{"formula": "(101) surface of α-cristobalite SiO2 with 4.9 Q³ silanols per nm²", "case": "reaction O-SiH2(NEt2)* + H2O2 → O-SiH2(OOH)* + HNEt2 (co-reactant's ligand exchange; following O-H* + SiH2(NEt2)2 → O-SiH2(NEt2)* + HNEt2; the grafted Si is bonded to one O of the surface), slab area 1.63 nm² per cell", "xc": "r2SCAN+rVV10", "remark": "other bonds change too", "zero-point correction to the activation barrier (from the adsorbed state) [eV]": -0.07, "zero-point correction to the transition-state energy (relative to the separated reactants) [eV]": 0.01, "zero-point correction to the reaction energy (from the separated reactants to the separated products) [eV]": 0.07}
{"formula": "Si(100)-(2×1), with one H on each dimer atom", "case": "etch step F2(g) → 2 F (together on a further Si), with the surface's Si-Si and Si-H parted, and Si-H formed (the first reaction of F2 near the Si-Si dimer bond of (*Si)2(*SiH)SiF), 1.18 nm² cell", "xc": "r2SCAN+rVV10", "remark": "the saddle may be that of another motion", "zero-point correction to the activation barrier (from the adsorbed state) [eV]": -0.01, "zero-point correction to the transition-state energy (relative to the separated reactants) [eV]": -0.01}
{"formula": "Si(001)-2×1 with H termination", "case": "reaction CH3(g) + H* → CH4(g) (abstraction by a radical) at a surface Ge atom next to Ge, slab area 2.36 nm² per cell", "xc": "r2SCAN+rVV10", "zero-point correction to the activation barrier (from the adsorbed state) [eV]": 0.00, "zero-point correction to the transition-state energy (relative to the separated reactants) [eV]": 0.03, "zero-point correction to the adsorption energy before reaction [eV]": 0.02, "zero-point correction to the reaction energy (from the separated reactants to the separated products) [eV]": 0.20}